Computed values

Calculations on tetragonal BeRuV2P2 (P-4m2, #115) with r²SCAN+rVV10 yield a V/N of 11.8 Å^3/atom.

Calculations on Ce3Th2O10 (C2/m) with r²SCAN+U yield a V/N of 13.9 Å^3/atom.

With r²SCAN+rVV10, we obtain for Ba2HgAs2 (Pnnm) a V/N of 36.6 Å^3/atom.

Calculations on hexagonal Pu2La3Sb3 (P63/mcm, #193) with DFT (PBE) yield a V/N of 31.6 Å^3/atom.

Calculations on tetragonal RhMn4 (I4/m, #87) with DFT (PBE) yield a V/N of 12.4 Å^3/atom.

Calculations on monoclinic Nb2Ta2SiTe4 (C2/m, #12) (spin polarisation off) with r²SCAN+rVV10 yield a V/N of 26.4 Å^3/atom.

With r²SCAN+rVV10, we obtain for tetragonal VRbN2 (P4/nmm, #129) a V/N of 15.3 Å^3/atom.

Calculations on tetragonal Tl4CsI5 (P4/mmm, #123) with r²SCAN+rVV10 yield a V/N of 38.5 Å^3/atom.